{"formula": "VMoN2 (vanadium molybdenum nitride)", "sg": "P-3m1", "case": "P-3m1 order with 12% unlike pairs", "xc": "PET-MAD-S 1.6 (machine-learned potential)", "energy difference ΔE with respect to the P3m1 arrangement having 12% dissimilar-atom pairs [meV atom⁻¹]": 1.338}